Simulation summary

- Tb6Ni2Sn (Immm): r2SCAN plasma frequency 1.78 eV, rms band velocity at the Fermi level 1.89 ×10⁵ m/s, ρλ 32.2 ×10⁻¹⁶ Ω m², smallest intraband plasma frequency 1.57 eV, highest plasma frequency ωp in any direction 1.92 eV, electrical resistivity times electron mean free path (ρ·λ) for transport along the best axis 29.3 ×10⁻¹⁶ Ω m²
- In2Au8Sb (C2/m, No. 12): r2SCAN plasma frequency 4.93 eV, rms band velocity at the Fermi level 8.07 ×10⁵ m/s, ρλ 17.5 ×10⁻¹⁶ Ω m², smallest intraband plasma frequency 4.70 eV, highest plasma frequency ωp in any direction 5.14 eV, electrical resistivity times electron mean free path (ρ·λ) for transport along the best axis 16.1 ×10⁻¹⁶ Ω m²
- Sn3As2Te6 (P-3): r²SCAN+rVV10 plasma frequency 0.90 eV, rms band velocity at the Fermi level 3.58 ×10⁵ m/s, ρλ 269 ×10⁻¹⁶ Ω m², smallest intraband plasma frequency 0.85 eV, highest plasma frequency ωp in any direction 0.92 eV, electrical resistivity times electron mean free path (ρ·λ) for transport along the best axis 258 ×10⁻¹⁶ Ω m²
- In3Rh2 (P-3m1, No. 164): r2SCAN plasma frequency 5.60 eV, rms band velocity at the Fermi level 5.97 ×10⁵ m/s, ρλ 10.1 ×10⁻¹⁶ Ω m², smallest intraband plasma frequency 5.12 eV, highest plasma frequency ωp in any direction 5.82 eV, electrical resistivity times electron mean free path (ρ·λ) for transport along the best axis 9.19 ×10⁻¹⁶ Ω m²
- CuYSi3 (P2/m, No. 10): r2SCAN plasma frequency 3.14 eV, rms band velocity at the Fermi level 6.31 ×10⁵ m/s, ρλ 33.8 ×10⁻¹⁶ Ω m², smallest intraband plasma frequency 1.97 eV, highest plasma frequency ωp in any direction 3.81 eV, electrical resistivity times electron mean free path (ρ·λ) for transport along the best axis 23.8 ×10⁻¹⁶ Ω m²
- Ba2CaPt4In3 (P-4m2): r2SCAN plasma frequency 3.74 eV, rms band velocity at the Fermi level 4.86 ×10⁵ m/s, ρλ 18.7 ×10⁻¹⁶ Ω m², smallest intraband plasma frequency 3.21 eV, highest plasma frequency ωp in any direction 3.97 eV, electrical resistivity times electron mean free path (ρ·λ) for transport along the best axis 16.6 ×10⁻¹⁶ Ω m²
- LaYRhPt (Amm2): r2SCAN plasma frequency 4.00 eV, rms band velocity at the Fermi level 5.17 ×10⁵ m/s, ρλ 16.6 ×10⁻¹⁶ Ω m², smallest intraband plasma frequency 3.38 eV, highest plasma frequency ωp in any direction 4.32 eV, electrical resistivity times electron mean free path (ρ·λ) for transport along the best axis 13.8 ×10⁻¹⁶ Ω m²
- CuNi3Ge (Cmcm, No. 63): r2SCAN plasma frequency 4.99 eV, rms band velocity at the Fermi level 4.66 ×10⁵ m/s, ρλ 9.85 ×10⁻¹⁶ Ω m², smallest intraband plasma frequency 4.39 eV, highest plasma frequency ωp in any direction 5.57 eV, electrical resistivity times electron mean free path (ρ·λ) for transport along the best axis 8.81 ×10⁻¹⁶ Ω m²
- Sr2Bi3 (Pnna): r²SCAN+rVV10 plasma frequency 2.86 eV, rms band velocity at the Fermi level 6.60 ×10⁵ m/s, ρλ 41.3 ×10⁻¹⁶ Ω m², smallest intraband plasma frequency 1.40 eV, highest plasma frequency ωp in any direction 3.42 eV, electrical resistivity times electron mean free path (ρ·λ) for transport along the best axis 29.3 ×10⁻¹⁶ Ω m²
- W3U2Si4 (P21/c, No. 14): r2SCAN plasma frequency 2.01 eV, rms band velocity at the Fermi level 1.98 ×10⁵ m/s, ρλ 27.2 ×10⁻¹⁶ Ω m², smallest intraband plasma frequency 1.86 eV, highest plasma frequency ωp in any direction 2.21 eV, electrical resistivity times electron mean free path (ρ·λ) for transport along the best axis 24.6 ×10⁻¹⁶ Ω m²
- Au4AgCu5 (P4/mmm, No. 123): r2SCAN plasma frequency 8.14 eV, rms band velocity at the Fermi level 11.5 ×10⁵ m/s, ρλ 8.71 ×10⁻¹⁶ Ω m², smallest intraband plasma frequency 7.98 eV, highest plasma frequency ωp in any direction 8.22 eV, electrical resistivity times electron mean free path (ρ·λ) for transport along the best axis 8.24 ×10⁻¹⁶ Ω m²
- Au5Pd6Mg (Immm, No. 71): r2SCAN plasma frequency 5.00 eV, rms band velocity at the Fermi level 5.91 ×10⁵ m/s, ρλ 13.6 ×10⁻¹⁶ Ω m², smallest intraband plasma frequency 4.76 eV, highest plasma frequency ωp in any direction 5.36 eV, electrical resistivity times electron mean free path (ρ·λ) for transport along the best axis 12.6 ×10⁻¹⁶ Ω m²